Simulation summary

- a-SiOₓ (x = 1.75, Si40O70 model), reaction Si-O + H2 → Si-H + H-O of one molecule with one Si-O bond, at one Si–O bond taken as typical, 1.63 Å long and at 144° to the leaving atom's other bond, attacked Si coordinated to 3 O and 1 Si, leaving O to 2 Si: transition-state theory on r²SCAN+rVV10 (remark: not checked against measurements; the glass is a bond-switching model; no tunnelling or back reaction) common logarithm of the preexponential factor A in s⁻¹ (T = 25 °C, zero-point contribution included) 9.1, log₁₀ k (k in s⁻¹, from the reactant complex, 400 °C) -13.4, log10 of the reaction rate per bond in s⁻¹ at 400 °C, in equilibrium with the gas at 1 bar -15.8, common logarithm of the preexponential factor A in s⁻¹ (T = 400 °C, zero-point contribution included) 9.3, log₁₀ k (k in s⁻¹, from the reactant complex, 900 °C) -3.9, log10 of the reaction rate per bond in s⁻¹ at 900 °C, in equilibrium with the gas at 1 bar -6.3
- non-crystalline GeSe2, reaction Ge-Se + H2O → Ge-OH + H-Se of one molecule with one Ge-Se bond, one bond selected for low ETS, r = 2.41 Å, CN(attacked Ge) = 4 Se, CN(leaving Se) = 2 Ge, θ(Ge–Se–Ge) = 108°: transition-state theory on r²SCAN+rVV10 (remark: not checked against measurements; a learned potential made the glass; the highest of 2 saddles; no tunnelling or back reaction) common logarithm of the preexponential factor A in s⁻¹ (T = 900 °C, zero-point contribution included) 11.5
- Si28B6P4O75 model of BPSG with three B and two P for every 14 Si, reaction Si-O + H2S → Si-SH + H-O of one molecule with one Si-O bond, one bond selected for low ETS, r = 1.62 Å, CN(attacked Si) = 4 O, CN(leaving O) = 2 Si, θ(Si–O–Si) = 144°: transition-state theory on r²SCAN+rVV10 (remark: not checked against measurements; the glass is a bond-switching model; no tunnelling or back reaction) common logarithm of the preexponential factor A in s⁻¹ (T = 900 °C, zero-point contribution included) 12.3
- FSG (SiOF) with 7 at.% F (modeled as Si36F8O68), reaction Si-F + H2S → Si-SH + HF of one molecule with one Si-F bond, one typical 1.58 Å bond, first coordination shell of the target Si: 1 × F at 1.58 Å and 3 × O at 1.61, 1.61, 1.61 Å, leaving F 1-fold coordinated by Si: transition-state theory on r²SCAN+rVV10 (remark: not checked against measurements; the glass is a bond-switching model; no tunnelling or back reaction) common logarithm of the preexponential factor A in s⁻¹ (T = 900 °C, zero-point contribution included) 13.1
- amorphous SiO2 structure of typical density obtained via bond-switching moves, reaction Si-O + HCl → Si-Cl + H-O of one molecule with one Si-O bond, scission of one 1.63 Å bond chosen for its low-energy product, with 4 O around the attacked silicon and 2 Si subtending 130° at the leaving oxygen: transition-state theory on r²SCAN+rVV10 (remark: not checked against measurements; the glass is a bond-switching model; rough, as the saddle's unstable mode wasn't resolved; no tunnelling or back reaction) common logarithm of the preexponential factor A in s⁻¹ (T = 900 °C, zero-point contribution included) 11.8
- non-crystalline ZrSiO4, reaction Si-O + H2 → Si-H + H-O of one molecule with one Si-O bond, single site picked for low TS energy, d(Si–O) = 1.59 Å, attacked Si coordination 4 O, leaving O coordination 1 Si + 1 Zr, ∠Si–O–Zr = 126°: transition-state theory on r²SCAN+rVV10 (remark: not checked against measurements; a learned potential made the glass; other bonds change too; the highest of 2 saddles; the attacked bond doesn't fully break; no tunnelling or back reaction) common logarithm of the preexponential factor A in s⁻¹ (T = 25 °C, zero-point contribution included) 11.1, common logarithm of the preexponential factor A in s⁻¹ (T = 400 °C, zero-point contribution included) 11.6, common logarithm of the preexponential factor A in s⁻¹ (T = 900 °C, zero-point contribution included) 11.6
- non-crystalline HfAl2O5, reaction Hf-O + H2 → Hf-H + H-O of one molecule with one Hf-O bond, one 2.07 Å bond taken as a low-product site, its attacked Hf bound to 7 O and its leaving O bound to 2 Al and 1 Hf at 103° and 104° to the bond: transition-state theory on r²SCAN+rVV10 (remark: not checked against measurements; a learned potential made the glass; rough, as the saddle's unstable mode wasn't resolved; the attacked bond doesn't fully break; a higher saddle may lie on the way; no tunnelling or back reaction) common logarithm of the preexponential factor A in s⁻¹ (T = 25 °C, zero-point contribution included) 11.5, common logarithm of the preexponential factor A in s⁻¹ (T = 400 °C, zero-point contribution included) 11.8, common logarithm of the preexponential factor A in s⁻¹ (T = 900 °C, zero-point contribution included) 11.7